Formula & Symmetry & Case & Functional & Remark & Result \\
\hline
InHg2AgSe4 & I-42m & -2% biaxial strain in the (001) plane & rev-vdW-DF2 & - & strain energy per atom 2.357 meV atom⁻¹; mean in-plane stress σ∥ (positive = tensile) -0.645 GPa \\
HfS & I4_1md & -2% biaxial strain in the (001) plane & BEEF-vdW & - & strain energy per atom 13.89 meV atom⁻¹; mean in-plane stress σ∥ (positive = tensile) -6.503 GPa \\
In2AuAgZr8 & C2/m & +1% biaxial strain in the (001) plane & PET-MAD-S 1.6 (machine-learned potential) & doubtful: it relaxed to a cell whose proportions differ from the given one's by over 8% & strain energy per atom 0.252 meV atom⁻¹; mean in-plane stress σ∥ (positive = tensile) 0.111 GPa \\
Rb2TeS2 & Cmc2_1 & +2% biaxial strain in the (001) plane & PET-OMAD-S+D3(BJ) (machine-learned potential) & - & strain energy per atom 3.578 meV atom⁻¹; mean in-plane stress σ∥ (positive = tensile) 0.965 GPa \\
Tl3VSe4 & I-43m & +4.5% biaxial strain in the (111) plane & DFT (r2SCAN) & - & strain energy per atom 9.469 meV atom⁻¹; mean in-plane stress σ∥ (positive = tensile) 1.177 GPa \\
Bi2In2Se5 & P-3m1 & -4.5% biaxial strain in the (0001) plane, other dimensions held & r²SCAN+D3(BJ) & - & strain energy per atom 43.11 meV atom⁻¹; mean in-plane stress σ∥ (positive = tensile) -6.351 GPa \\
delta-GaSe & - & -1% uniaxial strain along [11-20] & rVV10 & - & strain energy per atom 0.643 meV atom⁻¹; uniaxial stress (+ tensile, − compressive) -0.808 GPa \\
SiC & P3m1 & +3% uniaxial strain along [11-20], other dimensions held & non-SCC DFTB (tight binding) & - & strain energy per atom 11.99 meV atom⁻¹; uniaxial stress (+ tensile, − compressive) 11.18 GPa \\
ordered Cs1.5K0.5LiP & Pm & +3.38% shear strain between [001] and [010] & AM05 & - & strain energy per atom 0.790 meV atom⁻¹; shear stress 0.221 GPa \\
ordered MgSe0.5Te0.5 & R3m & -3.6% biaxial strain in the (0001) plane & vdW-DF-cx & - & strain energy per atom 18.31 meV atom⁻¹; mean in-plane stress σ∥ (positive = tensile) -2.733 GPa \\
D019 Co3W & P6_3/mmc & -2% biaxial strain in the (0001) plane & hybrid DFT (HSE06) & doubtful & strain energy per atom 19.62 meV atom⁻¹; mean in-plane stress σ∥ (positive = tensile) -14.32 GPa \\
Bi2Na2O2SSe & P4mm & -0.75% uniaxial strain along [001] & BLYP & - & strain energy per atom 0.314 meV atom⁻¹; uniaxial stress (+ tensile, − compressive) -0.520 GPa \\
Cu4Ni & I4/m & -1.2% biaxial strain in the (001) plane & EAM (force field) & - & strain energy per atom 1.616 meV atom⁻¹; mean in-plane stress σ∥ (positive = tensile) -1.895 GPa \\
BaCO3 & R3m & +1% biaxial strain in the (0001) plane, other dimensions held & WC & - & strain energy per atom 1.593 meV atom⁻¹; mean in-plane stress σ∥ (positive = tensile) 1.684 GPa \\
Ag6SrF8 & R-3 & -3% uniaxial strain along [1-100] & PET-MAD-S 1.6 (machine-learned potential) & - & strain energy per atom 0.763 meV atom⁻¹; uniaxial stress (+ tensile, − compressive) -0.460 GPa \\
CaO & P6_3/mmc & +1.5% biaxial strain in the (0001) plane & DFT-LDA & - & strain energy per atom 5.123 meV atom⁻¹; mean in-plane stress σ∥ (positive = tensile) 4.220 GPa \\
InAgTe2 & I-42d & +2.25% uniaxial strain along [110] & MS-PBEl & - & strain energy per atom 2.139 meV atom⁻¹; uniaxial stress (+ tensile, − compressive) 0.920 GPa \\
NbLaCa2O6 & R3 & +1% biaxial strain in the (0001) plane & DFT-LDA & - & strain energy per atom 2.158 meV atom⁻¹; mean in-plane stress σ∥ (positive = tensile) 2.607 GPa \\
AlInScN3 & P3m1 & -2.25% uniaxial strain along [1-100] & TPSS & - & strain energy per atom 6.118 meV atom⁻¹; uniaxial stress (+ tensile, − compressive) -7.788 GPa \\
Ga5Al3TeSe7 & P3m1 & -2.25% biaxial strain in the (0001) plane & PET-OMat-S+D3(BJ) (machine-learned potential) & - & strain energy per atom 8.892 meV atom⁻¹; mean in-plane stress σ∥ (positive = tensile) -2.613 GPa \\
HfSiO4 & I4_1/amd & +3% biaxial strain in the (001) plane & OFR2 & - & strain energy per atom 22.22 meV atom⁻¹; mean in-plane stress σ∥ (positive = tensile) 10.65 GPa \\
RhLiRb2Br6 & P-3m1 & +1% uniaxial strain along [11-20] & DFT (r2SCAN) & - & strain energy per atom 0.224 meV atom⁻¹; uniaxial stress (+ tensile, − compressive) 0.234 GPa \\
BiO2 & C2/c & -2.4% uniaxial strain along [100], other dimensions held & DFT (PBEsol) & - & strain energy per atom 5.048 meV atom⁻¹; uniaxial stress (+ tensile, − compressive) -4.947 GPa \\
Lu2C3N6 & R-3c & -0.8% uniaxial strain along [1-100] & DFT (PBEsol) & - & strain energy per atom 0.135 meV atom⁻¹; uniaxial stress (+ tensile, − compressive) -0.358 GPa \\
WYN3 & Pm & -1.2% biaxial strain in the (001) plane & DFT (r2SCAN) & - & strain energy per atom 3.713 meV atom⁻¹; mean in-plane stress σ∥ (positive = tensile) -3.077 GPa \\
In5GaSe3S3 & P3m1 & +1.5% biaxial strain in the (0001) plane & rVV10 & - & strain energy per atom 3.043 meV atom⁻¹; mean in-plane stress σ∥ (positive = tensile) 1.130 GPa \\
C & Fd-3m & +1.2% biaxial strain in the (110) plane & DFT (r2SCAN) & - & strain energy per atom 6.040 meV atom⁻¹; mean in-plane stress σ∥ (positive = tensile) 14.47 GPa \\
AlB7N8 & P3m1 & +0.5% biaxial strain in the (0001) plane & GFN1-xTB (tight binding) & - & strain energy per atom 0.844 meV atom⁻¹; mean in-plane stress σ∥ (positive = tensile) 4.091 GPa \\
ordered CsBa0.25Sr0.75Bi & I-42m & +1.6% biaxial strain in the (001) plane & DFT (PBEsol) & - & strain energy per atom 1.551 meV atom⁻¹; mean in-plane stress σ∥ (positive = tensile) 0.307 GPa \\
ordered Cd0.5Zn0.5S0.75Te0.25 & R3m & -3% biaxial strain in the (0001) plane, other dimensions held & MACE-MPA-0 (machine-learned potential) & - & strain energy per atom 15.10 meV atom⁻¹; mean in-plane stress σ∥ (positive = tensile) -3.423 GPa \\
SrCaY2Au4Zn4 & C2/m & +2.4% biaxial strain in the (001) plane & hybrid DFT (HSE06) & - & strain energy per atom 7.429 meV atom⁻¹; mean in-plane stress σ∥ (positive = tensile) 2.138 GPa \\
Ba2Zn2AsSbF2 & P4mm & -1.5% uniaxial strain along [100], other dimensions held & DFT (PBEsol) & - & strain energy per atom 1.311 meV atom⁻¹; uniaxial stress (+ tensile, − compressive) -1.443 GPa \\